Calculations on Bi3AgTe4 (I4/mmm) with OFR2 (remark: doubtful: it includes the strain energy of another functional's geometry) yield a formation energy per atom of -0.1 eV per atom.

Calculations on In2Sr3As4 (C2/m) with OFR2 (remark: doubtful: it includes the strain energy of another functional's geometry) yield a formation energy per atom of -0.9 eV per atom.

Calculations on In3Al2P5 (C2/m) with SOGGA (remark: doubtful: it includes the strain energy of another functional's geometry) yield a formation energy per atom of -0.1 eV per atom.

Calculations on GaCdAgTe2Se (Cc) with PBEsol yield a formation energy per atom of -0.3 eV per atom.

With mBEEF, we obtain for Cr2YbSi2 (I4/mmm) (remark: doubtful: it includes the strain energy of another functional's geometry) a formation energy per atom of -0.1 eV per atom.

Calculations on Cd2Si2P3As (C2) with r²SCAN+D3(BJ)-ATM yield a formation energy per atom of -0.3 eV per atom.

Calculations on CdRb3KP2 (R3m) with r²SCAN yield a formation energy per atom of -0.4 eV per atom.

With HSE06, we obtain for Ti3Si2Ge4 (C2) a formation energy per atom of -0.4 eV per atom.

With LDA, we obtain for Cr2ZnSe4 (Fd-3m) a formation energy per atom of -0.4 eV per atom.

Calculations on Ti4AuZnC2 (P-6m2) with PBEsol yield a formation energy per atom of -0.7 eV per atom.

With r²SCAN, we obtain for Al5Ga3P5As3 (Cm) a formation energy per atom of -0.6 eV per atom.

Calculations on GaCoRhNb (I-4m2) with MS-PBEl (remark: doubtful: it includes the strain energy of another functional's geometry) yield a formation energy per atom of -0.5 eV per atom.